| crystal | space group | theory | remark | lead of parallel spins over the best other order [meV per magnetic atom] |
|---|---|---|---|---|
| K$_2$NaNi$_3$O$_6$ | C2/m, #12 | r²SCAN+U | - | -6 |
| AlMnO$_6$Sb$_2$ | P$\bar{1}$, #2 | r²SCAN+rVV10 | - | -10.4 |
| CsFeO$_2$ | P2$_1$2$_1$2$_1$, #19 | r²SCAN+U | - | -349 |
| Co$_4$Mn$_4$N | I4/mmm, #139 | r²SCAN | - | 65.9 |
| SrCuCrF7 | C2/c | r²SCAN | the magnetic order is undecided | -13 |
| InAlCm$_2$O$_6$ | P2$_1$/c, #14 | r²SCAN | - | -11 |
| CrFe$_2$GaGe$_2$ | Cmmm, #65 | r²SCAN | - | 13 |
| CoFe$_2$O$_6$Tc | R3, #146 | r²SCAN+U | - | -205 |
| BMnO$_3$ | R$\bar{3}$, #148 | r²SCAN+U | - | 18 |
| Fe$_3$Rh$_7$ | Cmmm, #65 | r²SCAN | - | -13 |
| CuGe$_2$H$_4$Mn$_2$O$_{10}$ | P2$_1$/c, #14 | r²SCAN | - | -12 |
| tetragonal CoS | - | r²SCAN | the magnetic order is undecided | -0.4 |
| MnNi$_2$ | Pnma, #62 | r²SCAN | the magnetic order is undecided | 0.0 |
| hexagonal AuCrS2 | #194 | r²SCAN | - | -8 |
| PbMnSi2O6 | C2 | r²SCAN+U | - | -20 |
| CrO$_4$V | Cmmm, #65 | r²SCAN+U | - | 17.1 |
| CuLiMnS$_2$ | Fdd2, #43 | r²SCAN | - | -124 |
| La$_2$O$_{11}$Sr$_5$V$_2$ | I4/mmm, #139 | r²SCAN+U | - | -24 |
| Co$_3$Ni$_3$Pt$_2$ | R$\bar{3}$m, #166 | r²SCAN | - | 107 |
| Fe$_3$(H$_2$PO$_4$)(PO$_4$)(OH)$_5$·H$_2$O | Cm, #8 | r²SCAN+U+rVV10 | - | -98 |
| Br$_2$Cl$_4$LiMn$_2$ | P1, #1 | r²SCAN+rVV10 | - | 4 |
| FeClF | P21 | r²SCAN+U | - | -17 |
| LiV2Cl6 | Pnnm | r²SCAN | - | 14.3 |
| KTe$_2$Zr | R3m, #160 | r²SCAN+rVV10 | - | -1 |
| CsFeO$_4$Si | P6$_3$, #173 | PBE | - | -33 |
| ThCrH8 | Amm2 | r²SCAN | - | 11.5 |
| Cs2FeO(PO4) | Cc | r²SCAN+U | - | -192 |
| Fe$_2$NaO$_6$Sr | Fm$\bar{3}$m, #225 | r²SCAN | - | 65 |
| AgF$_6$Ir | R$\bar{3}$, #148 | r²SCAN+rVV10 | - | 14 |
| Mn(HCO$_3$)$_2$ | C2/c, #15 | r²SCAN+U+rVV10 | - | -4 |
| TlNiCl3 | Pm-3m | r²SCAN+U+rVV10 | - | -145 |
| SrCoO2 | Cmcm | r²SCAN+U | - | -78 |